Simulation summary

We ran rev-vdW-DF2 on the band of the O-H stretch of weakly hydrogen-bonded OH bonded to Si (one mode per cell) at the reacting site before the step O-HfBr3* + H2S → O-HfBr2(SH)* + HBr (earlier: HfBr4 binds at O-H and loses Br as HBr) on α-cristobalite SiO<sub>2</sub>(101) with a single-silanol density of 4.9 nm⁻² (1.6 nm² cell) and found that its average bond length for the stretching mode is 0.981 Å.